Relaxed structures from a DFT study of the recoil ejection of HfF from the surface of a rearranged form of bare monoclinic HfO2(001), then modified (O replaced by 2 F: 11.4 per nm²); 3 Hf-F and 1 F-Hf bonds to the surface and whose Hf lies 1.41 Å below the highest atom

They can include metastable forms, forms that only their symmetry keeps from distorting, and reference structures, such as a clean host or a free molecule. Many lattices were held, and may come from another functional. Learned potentials proposed many of the starting structures, and made any amorphous part.

A slab (24 F, 32 Hf and 52 O atoms), relaxed in r2SCAN with the first 24 atoms held:
108
Lattice="10.179 0 0 0 10.3684 0 0 0 24.6" pbc="T T F"
O 4.043 3.686 2
O 9.132 3.686 2
O 4.043 8.87 2
O 9.132 8.87 2
O 1.29 1.035 2.263
O 6.38 1.035 2.263
O 1.29 6.219 2.263
O 6.38 6.219 2.263
Hf 2.806 4.949 2.895
Hf 7.896 4.949 2.895
Hf 2.806 10.133 2.895
Hf 7.896 10.133 2.895
Hf 0.106 2.399 3.099
Hf 5.196 2.399 3.099
Hf 0.106 7.583 3.099
Hf 5.196 7.583 3.099
O 1.55 3.67 3.667
O 6.64 3.67 3.667
O 1.55 8.854 3.667
O 6.64 8.854 3.667
O 3.633 1.3 3.998
O 8.723 1.3 3.998
O 3.633 6.484 3.998
O 8.723 6.484 3.998
O 3.936 3.981 4.56
O 9.025 3.981 4.56
O 3.936 9.165 4.56
O 9.025 9.165 4.56
O 0.788 1.744 5.085
O 5.877 1.744 5.085
O 0.788 6.928 5.085
O 5.877 6.928 5.085
Hf 2.464 2.874 5.48
Hf 7.554 2.874 5.48
Hf 2.464 8.058 5.48
Hf 7.554 8.058 5.48
Hf 4.746 0.222 5.797
Hf 9.835 0.222 5.797
Hf 4.746 5.407 5.797
Hf 9.835 5.407 5.797
O 1.399 4.442 6.122
O 6.489 4.442 6.122
O 1.399 9.626 6.122
O 6.489 9.626 6.122
O 3.175 1.312 6.773
O 8.265 1.312 6.773
O 3.175 6.496 6.773
O 8.265 6.496 6.773
O 3.637 3.828 7.132
O 8.727 3.828 7.132
O 3.637 9.013 7.132
O 8.727 9.013 7.132
O 0.352 0.796 7.748
O 5.442 0.796 7.748
O 0.352 5.981 7.748
O 5.442 5.981 7.748
Hf 2.079 5.041 8.116
Hf 7.169 5.041 8.116
Hf 2.079 10.225 8.116
Hf 7.169 10.225 8.116
F 1.16 3.202 8.162
F 6.249 3.202 8.162
F 1.16 8.386 8.162
F 6.249 8.387 8.162
Hf 4.334 2.322 8.392
Hf 9.423 2.322 8.392
Hf 4.334 7.506 8.392
Hf 9.423 7.506 8.392
O 2.847 1.375 9.362
O 7.937 1.375 9.362
O 2.847 6.559 9.362
O 7.937 6.559 9.362
F 3.65 4.025 9.576
F 8.739 4.025 9.576
F 3.65 9.209 9.576
F 8.739 9.209 9.576
O 1.128 4.865 10.141
O 6.218 4.865 10.141
O 1.128 10.049 10.141
O 6.218 10.049 10.141
O 0.254 2.267 10.256
O 5.343 2.267 10.256
O 0.254 7.451 10.256
O 5.343 7.451 10.256
Hf 1.803 1.343 11.144
Hf 6.893 1.343 11.144
Hf 1.803 6.527 11.144
Hf 6.893 6.527 11.144
Hf 4.883 3.953 11.329
Hf 9.973 3.953 11.329
Hf 4.883 9.137 11.329
Hf 9.973 9.137 11.329
F 3.385 0.096 11.835
F 8.474 0.096 11.835
F 3.255 2.693 11.809
F 8.345 2.693 11.809
F 3.385 5.28 11.835
F 8.474 5.28 11.835
F 3.255 7.877 11.809
F 8.345 7.877 11.809
F 0.76 0.191 12.532
F 5.849 0.191 12.532
F 0.76 5.376 12.532
F 5.849 5.376 12.532
F 0.896 2.782 12.551
F 5.986 2.782 12.551
F 0.896 7.967 12.551
F 5.986 7.967 12.551
